Computed values

Formula  Case  Method  Remark  Shortest axis of the pseudocubic unit cell [Å]  Middle pseudocubic lattice parameter [Å]  Longest edge of the pseudocubic cell [Å]
Hf0.5Zr0.5O2 in the tetragonal P42/nmc structure with Al replacing 6.25% of the cations and F replacing 3.12% of the anions  zero external stress, random alloy modelled by one Hf15Zr15Al2O62F2 SQS  r²SCAN  not checked against measurements; the tetragonal cell has distorted in this method  5.071  5.072  5.229